{"compound": "OH⁻-induced splitting of SiH(GeH3)2-GeH3 (SiGe model cluster) at its Si–Ge bond under aqueous conditions", "system": "3 additional explicit water molecules, 1 M etchant, associative mechanism", "method": "LC-ωPBE-D3(BJ)/SMD//B3LYP-D4", "remark": "this method missed its lab check; no saddle was found, so a constrained structure stands in for it", "G_rel(TS2) at 25 °C (Si–Ge bond rupture, isolated reactants = 0) [kJ mol⁻¹]": 64.9}
{"compound": "elementary step Mo(NH2)(HI)* → Mo(NH2)* + HI* on the Mo/N termination of β-Mo2N(001)", "method": "rev-vdW-DF2", "TS Mo···I distance (bond cleavage) [Å]": 3.38, "abs(ν_imag) at the TS, rigid slab [cm-1]": 41, "net atomic Bader charges summed over the adsorbate in the transition state [e]": -0.29, "E_ZPE(TS) − E_ZPE(IS) [eV]": -0.02}